Computed values

formula & system & theory & remark & result \\
\hline
gaseous NiH & name: nickel monohydride & ωB97M-V//ωB97X-D3(BJ) & - & lowest-energy spin multiplicity 2 \\
gaseous AlH2(OH2)⁻ & in loosely held pieces, anion of: aquadihydridoaluminium & ωB97M-V//ωB97X-D3(BJ) & - & lowest-energy spin multiplicity 1 \\
gaseous WFCl⁻ & anion of: chlorofluorotungsten & ωB97M-V//ωB97X-D3(BJ) & a ground state's spin is unsure & lowest-energy spin multiplicity 4 \\
gaseous Mo(HCOO)(OH)Cl2 & - & ωB97M-V//ωB97X-D3(BJ) & - & 2S+1 (ground state) 3 \\
gaseous SOBr⁻ & anion of: bromooxosulfur & ωB97M-V//ωB97X-D3(BJ) & a ground state's spin is unsure & lowest-energy spin multiplicity 3 \\
gaseous SbF2 & - & ωB97M-V//PBE0-D3(BJ) & - & spin multiplicity 2S+1 of the electronic ground state 2 \\
gaseous PdF4⁻ & anion of: palladium tetrafluoride & ωB97M-V//ωB97X-D3(BJ) & - & lowest-energy spin multiplicity 2 \\
gaseous WO2Cl & - & ωB97M-V//PBE0-D3(BJ) & - & ground-state 2S+1 2 \\